r2SCAN+SOC run on GaPPt₅ (P4/mmm, No. 123) finished: atomic volume = 15.0 A^3/atom
optB88-vdW run on InS₂Sc (R-3m, No. 166) finished: E_f = -1.61 eV/atom